Computed values

Crystal	System	Theory	Remark	Ga 2p core-level binding energy shift relative to the Ga average in the defect-free film [eV]
a-InGaZnO4 at a low density of 4.75 g/cm³	Ga atom (neighbours O at 1.85, 1.86, 2.02 and 2.09 Å; H at 1.72 Å; nearest metal Zn at 2.91 Å; 1.72 Å from the defect) at interstitial H (charge -1; as H on metal; nearest metals Ga at 1.7 Å, Zn at 1.7 Å, Zn at 3.4 Å, In at 3.6 Å and Zn at 3.6 Å)	r2SCAN ΔSCF	not checked against measurements; a learned potential made the glass; usually not the lowest form at this charge; without the cell's charged background, about 0.2 eV higher per unit of positive charge	-0.51